compound & system & theory & ionization potential [eV] \\
\hline
KHgSe & (001) film, about 7 Å thick (on the ordered crystal's own axes), with Tl for the outermost K & GGA-PBEsol & 4.29 \\